Formula & Space group & Case & Theory & Remark & Result & experiment \\
\hline
NaIn2GaF6 & Fm-3m & neutral Li interstitial, 40-atom cell & HSE & - & theoretical largest eigenvalue gap in the neighborhood of the Fermi level 3.798 eV; theoretical energy gap between occupied and unoccupied states 0.000 eV & - \\
MgHg2Se3 (010) & #44 & 12.9 Å film & SevenNet-0 (machine-learned potential) & - & surface formation energy 0.11 J m⁻² & - \\
Ru2CuAl3 & - & (010) surface slab, about 12 Å thick ({110} on the underlying cubic axes), with Ir for the outermost Ru & HISS & - & theoretical band gap 0.00 eV & - \\
Gd2S3-type scandium sesquioxide (100) & - & 8.4 Å film & HSE & - & theoretical Eg (direct) 4.410 eV & bulk Sc2O3 (Ia-3): band gap = 6.0 eV (approximate) \\
MgY2Ag5 & #139 & neutral silver vacancy (next to 8 Ag, 2 Mg and 4 Y), 32-atom cell, from the pure elements & r²SCAN & - & energy of formation 0.95 eV & - \\
InGa6P7 & #1 & zinc-on-gallium substitution (site 2 of 3), 1 in 12 & BLYP+D3(BJ) & doubtful: it includes the strain energy of another functional's geometry & ΔE_sub 1.10 eV & - \\
Cu2ZnSnS4 & I-42m & Pb substituting for Cu, 1 in 10 & GGA-PBEsol & - & theoretical energy gap between occupied and unoccupied states 0.000 eV & - \\
Y2Sc4InGaC2 & I4/mmm & - & PET-OMAD-S (machine-learned potential) & - & bulk modulus 91 GPa & - \\
FrVTe2 (001) & #15 & 11.3 Å film & HISS & - & highest spin magnetic moment among all atomic sites 2.282 μB & - \\
Nb2MoCN2 & #156 & neutral molybdenum vacancy, 24-atom cell, from the pure elements & HSE & doubtful: it includes the strain energy of another functional's geometry & energy of formation 6.29 eV & - \\
In3GaPSb3 (11-20) & #160 & 6.6 Å film & HISS & - & CBM depth below vacuum 4.38 eV & - \\
tetragonal silver tetraiodocadmate & #121 & - & GGA-PBEsol & - & theoretical band gap 1.65 eV & - \\